First-principles data

ωB97M-V//ωB97X-D3(BJ) predicts that gaseous Si(CF3) (name: (trifluoromethyl)silicon) has a spin multiplicity of the ground state of 2.
ωB97M-V//ωB97X-D3(BJ) predicts that gaseous SrH⁻ (anion of: strontium monohydride) has a spin multiplicity of the ground state of 1.
ωB97M-V//ωB97X-D3(BJ) gives gaseous IrO2H2⁺ (cation of: dihydridodioxoiridium) a spin multiplicity of the ground state of 1.
ωB97M-V//PBE0-D3(BJ) predicts that gaseous Ag(OEt) has a ground-state spin multiplicity of 1.
ωB97M-V//ωB97X-D3(BJ) predicts that gaseous Ag(O2CH) (name: (formato)silver) has a spin multiplicity of the ground state of 1.
ωB97M-V//ωB97X-D3(BJ) gives gaseous MoCp2(OH)2⁻ (rearranged, anion of: bis(cyclopentadienyl)dihydroxomolybdenum) (remark: a ground state's spin is unsure) a spin multiplicity of the ground state of 4.
ωB97M-V//PBE0-D3(BJ) predicts that gaseous Co(acac)2 (acac: acetylacetonate) has a ground-state spin multiplicity of 4.
ωB97M-V//ωB97X-D3(BJ) gives gaseous Ni(CH3)Cl a ground-state spin multiplicity of 3.
ωB97M-V//ωB97X-D3(BJ) gives gaseous SiF(OSiH3) (name: fluoro(siloxo)silicon) a spin multiplicity of the ground state of 1.
ωB97M-V//ωB97X-D3(BJ) predicts that gaseous CrBr2⁺ (cation of: chromium dibromide) has a spin multiplicity of the ground state of 4.
ωB97M-V//ωB97X-D3(BJ) gives gaseous Ru(CO)(PMe3)⁺ (cation of: carbonyl(trimethylphosphine)ruthenium) a spin multiplicity of the ground state of 2.
ωB97M-V//ωB97X-D3(BJ) predicts that gaseous FeH (name: iron monohydride) has a spin multiplicity of the ground state of 4.
ωB97M-V//PBE0-D3(BJ) predicts that gaseous MnI has a ground-state spin multiplicity of 7.
ωB97M-V//ωB97X-D3(BJ) predicts that gaseous Rh(hfac)(CO)⁻ (anion of: carbonyl(hexafluoroacetylacetonato)rhodium) has a spin multiplicity of the ground state of 2.
ωB97M-V//ωB97X-D3(BJ) predicts that gaseous iPr-fmd⁺ (rearranged, cation of: the neutral radical of the N,N'-diisopropylformamidinato ligand) has a spin multiplicity of the ground state of 1.
ωB97M-V//PBE0-D3(BJ) predicts that gaseous VCl3(OtBu) has a ground-state spin multiplicity of 2.